rVV10 gives C6Br6 (P21/c) (on the lattice of C6I6) an average electron effective mass of 0.60 m_e. rev-vdW-DF2 predicts that VPt2SSe5 (P3m1, No. 156) has a V/N of 20 A^3/atom. HLE16 gives Pb2ZnSSe2 (Cmc21) a harmonic average of the effective mass of holes over crystal directions of 0.586 m_e. AM05 gives W4GaGeC2 (P-6m2) a density of states within about 0.2 eV of the Fermi energy of 0.464 states/eV per atom. HSE06+D3(BJ) predicts that TiMo2S3Se3 (Cm, No. 8) has a theoretical energy band gap of 0.6 eV. r2SCAN+rVV10 gives SnVMoS6 (P3m1, No. 156) (at 1 gigapascals) a V/N of 19 A^3/atom. rVV10 predicts that C16H24F4CuN2 (C2, No. 5) has a formation energy per atom of -0.4 eV/atom. DFT-PBEsol predicts that CoFe7 (Fm-3m, No. 225) (remark: doubtful) has a formation energy per atom of 0.1 eV/atom.